[r2SCAN meta-GGA] non-crystalline In-Zn oxide of metal composition In:Zn = 1:2, 48 Zn atoms, quenched structure 3, no defects (remark: not checked against measurements; a learned potential made the glass): mean initial-state 1s binding energy of the 39 Zn atoms bound to 4 O minus that of all Zn atoms = 0.03 eV, mean initial-state 1s binding energy of the 8 Zn atoms bound to 5 O minus that of all Zn atoms = -0.12 eV
[r2SCAN meta-GGA] amorphous indium gallium zinc oxide with an atomic ratio of In:Ga:Zn = 2:1:3, 36 Zn atoms, quenched structure 5, no defects (remark: not checked against measurements; a learned potential made the glass): mean initial-state 1s binding energy of the 29 Zn atoms bound to 4 O minus that of all Zn atoms = -0.01 eV, mean initial-state 1s binding energy of the 6 Zn atoms bound to 5 O minus that of all Zn atoms = -0.11 eV